DD-r2SCAN predicts that W_i in wurtzite GaN (total magnetic moment 0 μB for q = +4 and 1 μB for q = +3, metastable configuration at q = +3) (remark: such values missed their lab check) has a Franck–Condon energy E_FC in final charge state +4, from the ground-state geometry of initial charge state +3 of 0.92 eV, a Huang–Rhys factor in charge state +4, starting from the geometry of charge state +3 of 33, an effective phonon frequency ħΩ for charge state +4 in the +4/+3 configuration coordinate diagram of 25 meV, a Franck–Condon energy E_FC in final charge state +3, from the ground-state geometry of initial charge state +4 of 0.98 eV, a Huang–Rhys factor in charge state +3, starting from the geometry of charge state +4 of 34 and an effective phonon frequency ħΩ for charge state +3 in the +4/+3 configuration coordinate diagram of 25 meV.